First-principles data

Li3GaF6 (R3, #146) / GGA-PBEsol / εs: 8.2
VO(AsO4) (P4/n, #85) / r2SCAN+rVV10 / εs: 15.5
Na3PO4 (I-42m, #121) / r2SCAN+rVV10 / εs: 4.7
tetragonal BiOBr (P4/nmm, #129) / HSE / εs: 54.2